| Crystal | System | Functional | Lattice part of the thermal conductivity parallel to c at 600 K (Boltzmann transport theory, HSE06 hybrid DFT) [W m-1 K-1] |
|---|---|---|---|
| zircon-type yttrium vanadate | temperature: 600 | HSE06 | 5.73 |